TiNbCAs [P-3m1] | MS0 | density of states N(E) averaged over approximately EF ± 0.2 eV 0.230 states/eV per atom
Cu2MoSe4 [P-42m] | r²SCAN+rVV10 | V/N 24 A^3/atom
CaFeSn3 [I4mm], neutral iron-site vacancy (VFe), pure-element reservoirs, 25-atom supercell | SevenNet-l3i5 (machine-learned potential) | E_form -0.4 eV
Ti2Pd5 [P-1], neutral titanium-site vacancy (VTi), periodic cell with 28 atoms | DFT (PBEsol) | density of states N(E) averaged over approximately EF ± 0.4 eV 0.732 states/eV per atom
Ti6CuAl [P-6m2], neutral titanium-site vacancy (VTi) (site 2 of 2), periodic cell with 24 atoms | r2SCAN meta-GGA | density of states N(E) averaged over approximately EF ± 0.4 eV 1.222 states/eV per atom
Ge2As2Te5 [P-3m1], Bi substituting for As, 1 in 8 | SOGGA (remark: doubtful: it includes the strain energy of another functional's geometry) | substitution energy E_sub -0.2 eV
Pd2Ag2Al [I4/mmm], (110) surface, film 4.1 angstroms in thickness | DFT (PBEsol) (remark: doubtful) | density of states N(E) averaged over approximately EF ± 0.2 eV 0.420 states/eV per atom
Ba4CaTe5 [R-3m] | PET-OMat-S (machine-learned potential) | GH 16.80 GPa | Hill Young's modulus EH 42.33 GPa | elastic stiffness coefficient c11 49.52 GPa | elastic stiffness coefficient c12 16.51 GPa | elastic stiffness coefficient c13 21.55 GPa | elastic stiffness coefficient c33 46.32 GPa
Cd4Hg2Se5Te [Cm], neutral Te-on-Se antisite (site 5 of 5), 36-atom cell | DFT (PBEsol) | calculated HOMO-LUMO gap 0.000 eV
Sc8AgGa2 [C2/m], (110) surface, film 4.4 angstroms in thickness | HSE06 hybrid DFT | electron work function 3.1 eV
Cd6S4TeSe [C2] | r2SCAN meta-GGA | theoretical density 6.294 g/cc | average distance from each atom to its closest neighbor 2.692 Å | unit-cell edge length a 6.875 Å | cell length b 11.96 Å | lattice parameter c 6.866 Å | ∠(a, c) of the conventional cell 109.4 degrees
GeCu2O4 [C2/c], substitutional lead on the germanium site (PbGe), substituted fraction x = 1/4 | r2SCAN meta-GGA | unit-cell edge length a 7.996 Å | cell length b 7.959 Å | lattice parameter c 6.367 Å | average distance from the dopant site to its 4 nearest neighbors 2.102 Å | ΔV/V (per-atom volumes) 3.998 %
La2NiAu2 [C2/m], (010) surface, film 8.0 angstroms in thickness | r2SCAN meta-GGA | surface energy γ 1.1 J/m2
BaCu2Ga5 [Immm], Ni substituting for Cu, 1 in 8 | DFT (PBEsol) | density of states N(E) averaged over approximately EF ± 0.4 eV 0.330 states/eV per atom
TaIrSi [Pnma], substitutional hafnium on the tantalum site (HfTa), substituted fraction x = 1/8 | DFT (PBEsol) | substitution energy E_sub -0.8 eV
NaTl2MnCl6 [I4/m], neutral Cl vacancy (next to 1 Mn), 30-atom cell, from the pure elements | r2SCAN meta-GGA | E_form 1.2 eV
CsPtF6, (11-20) film, about 8 Å thick (on the ordered crystal's own axes) | DFT-LDA | density of states N(E) averaged over approximately EF ± 0.2 eV 1.795 states/eV per atom
Hf2ZrTiSe8 [P2/m], two-dimensional structure, 2 monolayers | rVV10 | cleavage energy 0.4 J/m2
CaCd3O4 [P4/mmm] | DFT (PBEsol) | density of states N(E) averaged over approximately EF ± 0.4 eV 0.154 states/eV per atom
Mg3Pt3Zn2 [P63/mcm] | r²SCAN+SOC | density of states N(E) averaged over approximately EF ± 0.4 eV 0.344 states/eV per atom
YbMnSb2 [P4/nmm], substitutional cadmium on the antimony site (CdSb) (8-fold site), substituted fraction x = 1/16 | DFT (PBEsol) (remark: doubtful) | substitution energy E_sub 0.1 eV
ordered Zr0.5Ti0.5O2 [Pmc2_1] | DFT-LDA | V/N 12 A^3/atom
Ta2SnO6 [C2/m] | OFR2 | calculated bandgap 2.4 eV
MgSc3In2, (10-10) film, about 9 Å thick ({211} on the underlying cubic axes), with Pb for the outermost In | HSE06 hybrid DFT | electron work function 3.6 eV
YCuSi [P6_3/mmc], (11-20) surface, film 6.1 angstroms in thickness | HSE06 hybrid DFT | calculated bandgap 0.0 eV
Ba2As [Fm-3m], neutral arsenic-site vacancy (VAs), 24-atom supercell, As-rich conditions | MACE-MPA-0 (machine-learned potential) | E_form 3.3 eV
Fe5B2Ge [I4/mcm] | PBEsol+DMFT | largest screened d-shell local moment in the paramagnetic phase 1.338 μB | maximum instantaneous local moment of a d shell 2.111 μB | quasiparticle mass enhancement factor m*/mb 2.899
Ti2TeSe6 [C2/m], sheet, 3 layers | MS-B86bl | IP 5.2 eV
FeNi5Pt [Imm2] | EAM (force field) | V/N 11 A^3/atom
Pd6BBi2 [Fm-3m], (111) surface, film 19.3 angstroms in thickness | vdW-DF | density of states N(E) averaged over approximately EF ± 0.2 eV 0.499 states/eV per atom
AgCuCdGeSe4 [C2] | sX-LDA | calculated bandgap 0.8 eV
Mn3FeCoGe3 [P6_322] | rMS-RPBEl | density of states N(E) averaged over approximately EF ± 0.4 eV 0.647 states/eV per atom | spin polarization near the Fermi level -47.58 % | maximum site-projected spin moment 3.198 μB